a free-standing (001) film of 12 cation layers cut from polar orthorhombic (Pca21) Hf0.5Zr0.5O2, polar axis c, Hf and Zr in alternate planes, with 1 × (F⁻ added on the positive face and O replaced by F on the negative face) per 26 Å² cell | r2SCAN+rVV10 (remark: not checked against measurements) | separation of cation layers 7 and 8 (layer 1 at the face with positive polarization charge): 2.528 angstrom | separation of cation layers 8 and 9 (layer 1 at the face with positive polarization charge): 2.529 angstrom | separation of cation layers 9 and 10 (layer 1 at the face with positive polarization charge): 2.526 angstrom | separation of cation layers 10 and 11 (layer 1 at the face with positive polarization charge): 2.545 angstrom | separation of cation layers 11 and 12 (layer 1 at the face with positive polarization charge): 2.506 angstrom
a free-standing (112) film of 8 cation layers cut from tetragonal (P42/nmc) HfO2, indexed on a 3.6 × 3.6 × 5.2 Å cell, with 1 × (3 O replaced by 2 N) on each face per 36 Å² cell | r2SCAN+rVV10 (remark: not checked against measurements; the film left that phase as it relaxed, and what it became depends on the search) | interplanar spacing of cation planes 7 and 8, indexed from the surface with the higher vacuum energy level: 1.475 angstrom
free-standing (111) slab of polar orthorhombic (Pca21) ZrO2 with 8 cation layers, c as the polar axis, lateral cell dimensions optimized, areas of the unrelaxed slab, no adsorbates | r2SCAN+rVV10 (remark: not checked against measurements) | separation of cation layers 7 and 8 (layer 1 at the face with positive polarization charge): 2.985 angstrom